DFT results

harmonic transition-state theory on rev-vdW-DF2 gives the reaction HCHO* → HCO* + H* on Mo(110) precovered with 8.9 Cl per nm² (1.12 nm² cell) (remark: this method missed its lab check on clean surfaces' barriers; the layer rearranges into a higher form than its reference, and a lower one may exist; any barrier to entering the layer is left out) a log10 of the reaction probability per collision from the gas (300 °C, if the layer doesn't block it) of -3.3.